Computed values

compound; symmetry; system; method; remark; highest-frequency Γ mode without LO–TO splitting [cm-1]
ordered In0.75Al0.25P0.5Sb0.5; P3m1, trigonal; on the lattice of Ga3AlP2Sb2; DFT (PBEsol); without LO-TO splitting; 488
Rb4H4TeS3; Cm; -; DFT (PBEsol); without LO-TO splitting; 3956
AgZn2BO4; I-42m, tetragonal; -; PET-OMat-S (machine-learned potential); without LO-TO splitting; 835
GeClBr; Pmn21, orthorhombic; -; r2SCAN+rVV10; without LO-TO splitting; 286